DFT results

Li5BO4 (space group #61) | HSE06 | calculated minimum vertical gap between the valence and conduction bands 7.55 eV
RbMn2AsTe (space group I4mm) | HSE06 | calculated minimum vertical gap between the valence and conduction bands 1.89 eV | calculated SOC-corrected band gap 1.75 eV
Na3NbO4 (space group #121) | r²SCAN | calculated minimum vertical gap between the valence and conduction bands 4.76 eV
GaRuO4 (space group P21212) | HSE06 | calculated minimum vertical gap between the valence and conduction bands 1.54 eV | D_calc 6.44 g/cm^3